Simulation summary

At the r²SCAN level, zinc-blende gallium monophosphide shows a phonon cutoff frequency of 12.1 THz, a slow S-wave velocity VS2 averaged over propagation directions of 3.53 km/s, a fast S-wave velocity VS1 averaged over propagation directions of 4.01 km/s and a directionally averaged longitudinal sound velocity of 6.39 km/s. According to r2SCAN ΔSCF on r2SCAN+rVV10 geometries, a C atom (bonded to H and 2 C, and to Si of the surface; one of 2 alike) of intact adsorbed benzotriazole on bare Si(100) slab with p(2×2) dimer buckling (adsorption density 0.85 nm⁻²) (remark: not checked against measurements) has a core-level C 1s binding-energy shift (relative to C bonded to H and 2 C in gaseous benzotriazole, 1.38 and 1.41 Å from its heavy neighbours) of -0.59 eV, an initial-state part of the C 1s shift (relative to C bonded to H and 2 C in gaseous benzotriazole, 1.38 and 1.41 Å from its heavy neighbours) of 1.52 eV and a final-state (screening) part of the C 1s shift (relative to C bonded to H and 2 C in gaseous benzotriazole, 1.38 and 1.41 Å from its heavy neighbours) of -2.11 eV. At the r²SCAN level, a Ga atom (bonded to 4 O at 1.78 to 1.90 Å) in amorphous In-Ga-Zn oxide (In:Ga:Zn = 3:2:1) (defect-free, quenched sample 2) (remark: such values missed their lab check; a learned potential made the glass) shows a ⁷¹Ga quadrupolar coupling constant C_Q of -22.4 MHz and an EFG tensor asymmetry of 0.25. At the HSE06 level, interstitial H in β-Ga2O3 (C2/m) (in the lowest form on its migration path) (remark: not checked against measurements) shows a minimum eigenvalue of the elastic dipole tensor P(q = +1), electron chemical potential at the VBM (positive for a defect that expands the host) of 2.6 eV, an elastic dipole tensor, middle principal component, q = +1, EF at VBM, positive if the defect expands the lattice of 2.6 eV and a largest principal value of the elastic dipole tensor in charge state +1 with the Fermi level at the VBM (positive for lattice expansion) of 4.5 eV. According to LAK on r2SCAN geometries, an In atom (bonded to 6 O; 3.80 Å from the defect) at an O vacancy (charge 0; the missing O was bonded to 3 In; nearest metals In at 1.8 Å, In at 2.3 Å, In at 2.3 Å, Ga at 3.6 Å and Zn at 3.6 Å) in low-density a-InGaZnO4 (ρ = 5.53 g/cm³) (remark: such values missed their lab check, which had only other elements; a learned potential made the glass) has a ¹¹⁵In C_Q of -189 MHz. At the HISS level, interstitial H near the a-Al2O3/a-SiO2 interface (4.9 Å from interface 2 in a-Al2O3, bonded to 1 O for q = +1 and to 2 Al for q = -1) (remark: one site in one model; a metastable level in HSE06; the H stays a proton, with its electrons on the stack's own atoms; the same calculation in HSE06 missed its lab check) shows an ε(+1/0) − E_VBM, a-Al2O3 of 6.17 eV. According to r²SCAN, an oxygen–boron defect pair (O_i–B_C) in 4H-carborundum (4H polytype, charge +1, Cs symmetry, local vibrational mode: the 3rd highest of 4, mainly a stretch of Si-O, in a phonon gap) (remark: its lab check passed, but had no case like this) has a harmonic vibrational frequency of 679 1/cm, an ω_harm (¹⁶O→¹⁸O at defect O) of 674 1/cm, a harmonic vibrational frequency with the defect's ¹¹B replaced by ¹⁰B of 680 1/cm and a harmonic wavenumber (¹³C in place of ¹²C at a nearby C) of 671 cm-1. According to r²SCAN, phosphorus at the Σ17 (530)[001] symmetric tilt boundary of bcc Mo (one impurity atom per 0.87 nm²) (remark: not checked against measurements) has a segregation energy to the free surface, referenced to a substitutional solute in bulk Mo, most favourable site on either fracture surface (negative favours segregation) of -3.39 eV. At the r2SCAN-D4//ωB97X-D3(BJ) level, the gas-phase dissociative electron attachment e⁻ + nPrSH → C2H5 + CH2SH⁻ (parent molecule: 1-propanethiol) (remark: not checked against measurements) shows a thermodynamic energy threshold E_thr at 0 K of 2.68 eV. According to B3LYP-D4/C-PCM, the intermediate in the aqueous cleavage of the Si-O bond of Si(CH2NH2)(OH)2-OSiH3 (a cluster model of a low-k film or a silane's monolayer) by OH⁻ (3 further explicit waters, etchant at 1 mol/L, associative path; at this point: adduct) has a Si–O distance to the leaving group of 1.783 Å. According to CCSD(T)//PBE0-D3(BJ), the gas-phase reaction Hf(OMe)3(OEt) → Hf(OMe)3 + OEt (remark: not checked against measurements) has a reaction enthalpy for bond cleavage at 298 K of 498.4 kJ/mol. At the RPBE on rescaled PBEsol geometries level, a (553)-oriented surface of TiN (titanium(III) nitride) (Fm-3m, no. 225) (off-axis (111) (N termination), non-reconstructed, step termination of second-lowest PBEsol energy at midpoint μ, min. coordination 2 at N, nitrogen surplus of 0.33 atoms/period after accounting for bulk and terraces) (remark: not checked against measurements; a single point with large forces left, so relaxing it would change the energy; may include a rearrangement that the flat terrace's cell can't make) shows a γ_surf (chemical potentials midway between the pure elements' limits) of 3.73 J/m^2. According to PBEsol, self-diffusion along a grain boundary in fcc Al (Σ9 symmetric tilt, plane (114), axis [1-10]) (remark: the same calculation in r2SCAN missed its lab check) has an Al vacancy formation energy of 0.61 eV and a formation energy E_f of the Al self-interstitial defect of 0.55 eV. At the r²SCAN level, platinum diffusion by exchange with a vacancy in Ti2N (dititanium nitride) (P42/mnm, no. 136) (substitutional on the Ti site, paired with V_Ti) (remark: this method missed its lab check) shows an activation energy of diffusion at a fixed vacancy concentration of 1.61 eV. According to r2SCAN + spin-orbit coupling, Sn4As3 (R-3m) (r2SCAN structure) (remark: without dispersion, so weakly bound layers or chains may lie too far apart) has a Sharvin conductance per unit area through the (0001) plane of 0.294 ×10¹⁵ S/m², a Sharvin conductance per unit area through the (10-10) plane of 0.427 ×10¹⁵ S/m², a Sharvin conductance per unit area through the (11-20) plane of 0.435 ×10¹⁵ S/m² and a Sharvin conductance per unit area through the (10-11) plane of 0.423 ×10¹⁵ S/m². At the r2SCAN on r2SCAN+rVV10 geometries level, a C atom (bonded to 3 H and C) of intact adsorbed EtSH on clean RuAl(110) surface (adsorption density 1.00 nm⁻²) (remark: at best metastable, as a reacted form is lower) shows a net Bader charge of the carbon atom in the ground state of 0.06 e. According to r2SCAN+rVV10, perovskite (SrTiO3)_8 containing 7 substitutional Zr at Ti positions (quasi-random site occupation (one cell), zero-stress geometry) (remark: not checked against measurements) has an energy of formation from the perovskites, 0.125 SrTiO3 + 0.875 SrZrO3 of 44.2 meV per formula unit. According to B2GP-PLYP-D3(BJ)//ωB97X-D3(BJ), the gas-phase ion-pair formation e⁻ + YEtCl2 → YEtCl⁺ (rearranged) + Cl⁻ + e⁻ (remark: not checked against measurements) has a thermodynamic energy threshold E_thr at 0 K of 7.76 eV. According to ωB97M-V//ωB97X-D3(BJ), the gas-phase dissociative electron attachment e⁻ + BCl3(SMe2) → BCl3⁻ + Me2S (remark: not checked against measurements) has a thermodynamic energy threshold E_thr at 0 K of 0.24 eV. At the B2GP-PLYP-D3(BJ)//ωB97X-D3(BJ) level, CF3OCHF2 → CHF2O + CF3 (gas phase) (parent molecule: difluoromethyl trifluoromethyl ether) (remark: not checked against measurements) shows a 0 K bond dissociation energy of 4.35 eV. According to LC-ωPBE-D3(BJ)/SMD//B3LYP-D4 with no outer waters, the solution equilibrium [Hf(OH)6]^2- + C3H4O4 <=> [Hf(C3H2O4)(OH)4]^2- + 2 H2O with water as the solvent (ligand, in any protonation state: malonate) (remark: not checked against measurements, and ωB97M-V/SMD's mean absolute error on binding constants is 8.1 log units) has a decimal logarithm of the equilibrium constant K at 25 °C of 22.0. At the rev-vdW-DF2 level, the CH2C(C)O/Ru(10-11) adsorption system shows a shortest C–Ru bond length between adsorbate and surface of 2.08 Å, a shortest O–Ru bond length between adsorbate and surface of 2.18 Å, a longest C-C bond length in the adsorbate of 1.46 Å, a d_C–H of the adsorbed species of 1.09 Å and a d_C–O of the adsorbed species of 1.38 Å. According to ωB97M-V//ωB97X-D3(BJ), gaseous ZnCl(OAc) (name: (acetato)chlorozinc) has an energy change of the cation on relaxation from the neutral geometry (with rearrangement) of -0.65 eV. According to r²SCAN, Pca2₁ Hf0.5Zr0.5O2 with 6.25% Cd on cation sites, compensated by vacancies on 3.12% of O sites (fully relaxed, one Hf15Zr15Cd2O62 SQS, uniform shift-across (SA) switching path through Pbcm, O passing through the cation planes) (remark: not checked against measurements) has a ferroelectric switching barrier of 152.1 meV per formula unit, an energy of the switched state relative to the initial state, with the dopant sites unchanged of 1.5 meV per formula unit and a spontaneous polarisation along c, taken as half the switched charge of 63.9 μC cm⁻². At the r²SCAN level, the N site occupied by O in a stack of amorphous HfO2 between two TiN(001) contacts (in the electrode, 4.2 Å from interface 1, coordinated by 6 Ti, 8.6×10¹³ cm⁻²) (remark: one site in one model; not checked against measurements) shows an E_f(EF,electrode) relative to molecular O2 and molecular N2 of -1.70 eV. According to rev-vdW-DF2, solid Co(C6H10)(C5H5) (C6H10 has SMILES C=CCCC=C) (molecular crystal, space group Pc, 2 formula units per primitive cell, an ordered model of a disordered crystal) has a density of 1.517 g/cm3 and a unit cell dimension along the unique axis of 12.505 Å. At the transition-state theory on HSE06-D3(BJ)//r2SCAN+rVV10 level, (dimethylamino)trimethylsilane adsorbed on a-SiO2 (4.1 OH/nm²) (supercell area of 1.45 nm²) (remark: not checked against measurements; one patch of a glass that a learned potential made; the slab has a lower form) shows an Arrhenius E_des for intact molecular desorption at 250 °C of 1.09 eV, a base-10 logarithm of the rate constant for desorption of the intact molecule in s⁻¹ at 150 °C of 5.4, a base-10 logarithm of the rate constant for desorption of the intact molecule in s⁻¹ at 250 °C of 7.9, a base-10 logarithm of the rate constant for desorption of the intact molecule in s⁻¹ at 350 °C of 9.6 and a base-10 logarithm of the rate constant for desorption of the intact molecule in s⁻¹ at 450 °C of 10.8. At the RPBE on r2SCAN+rVV10 geometries level, single Cr atom on freestanding 1T-TiS2 monolayer with one S vacancy in the top S layer (remark: the same calculation in r2SCAN+rVV10 missed its lab check) shows a relative energy of the permeation transition state (reference: isolated atom) of -0.95 eV and a transition-state energy of through-layer migration, adatom on the pristine layer as reference of 1.94 eV. At the r2SCAN-D4/SMD//B3LYP-D4 level, the aqueous cleavage of the Si-C bond of SiF-CH2 at a corner of the cage Si4(CH2)6, whose other corners bear H (a cluster model of SiC) by F⁻ (with 3 extra explicit water molecules and 1 M etchant, via an associative route) (remark: this method missed its lab check) shows a reactant-complex free energy at 25 °C, referenced to the free reactants of 33.3 kJ/mol, a G(TS1) − G(separated reactants) for Si–F formation at 25 °C of 93.7 kJ/mol, a ΔG of the adduct intermediate with respect to the separate reactants at 25 °C of 89.3 kJ/mol, a Gibbs free energy of TS2 (Si–C bond cleavage with 2 H transfers) relative to the separated reactants at 25 °C of 155.2 kJ/mol and a Gibbs free energy of the product complex relative to the separated reactants at 25 °C of -30.3 kJ/mol. At the r²SCAN level, a dangling bond on an N atom bonded to two Si, near Si3N4/polar-Al0.25Ga0.75N interfaces (3.3 Å into the amorphous Si3N4 from interface 2, the N face, (000-1), of Al0.25Ga0.75N against Si3N4, total charge 0, reaction: N• + H2 → N-H + H) (remark: one path at one site in one model; the released atom ends up bonded, not free; the reactants have a lower arrangement; not checked against measurements) shows a reaction energy ΔEr (EFS − EIS) of -1.34 eV. According to scalar-relativistic PBE0, the chlorine–osmium neutral-atom pair in isolation (lowest state found, referenced to the free atoms) (remark: not checked against measurements) has a potential energy of interaction with the atoms 0.7 Å apart of 574.7 eV, a potential energy of interaction with the atoms 0.8 Å apart of 347.4 eV and a potential energy of interaction with the atoms 0.9 Å apart of 211.7 eV. At the RPBE level, a regular Al-O bond near the interface of Al2O3 on cation-terminated In0.5Ga0.5As(001) (1.3 Å into the amorphous Al2O3 from interface 1, the upper cation-terminated (001) face of In0.5Ga0.5As against Al2O3, total charge 0, reaction: among the atoms of Al-O + H2, a step that breaks Ga-O, O-Al, O-Al and H-H and forms Ga-H, In-O and O-H) (remark: one path at one site in one model; the start differs between HSE06 and r2SCAN; not checked against measurements) shows a reaction energy ΔEr (EFS − EIS) of 0.77 eV.